DFT results

With r²SCAN+rVV10, we obtain for trigonal C3Sb5As in P-3 an energy above competing phases of 16 meV/atom and a states at Fermi level of 0.09 per eV per atom.